transition-state theory on r²SCAN+rVV10 (no better than guessing on published processes) run on dimerized Si(100) (2×1) with one Si-H bond on every dimer atom vs. a-SiO2 with [OH] = 4.1 nm⁻², initial uptake of SnCl4 with no inhibitor, p_precursor = 10 Pa (remark: this method missed its lab check on sticking probabilities; first steps on ideal surfaces, not a film's selectivity; one patch of a glass that a learned potential made; the slab has a lower form; this approach missed its lab check on selectivity; uptake on H-terminated Si is rough; uptake on SiO2 may be too low) finished: log10(uptake rate on H-terminated Si / uptake rate on SiO2) at 250 °C = -7.2, log10(uptake rate on H-terminated Si / uptake rate on SiO2) at 400 °C = -5.3, log10(uptake rate on H-terminated Si / uptake rate on SiO2) at 550 °C = -4.1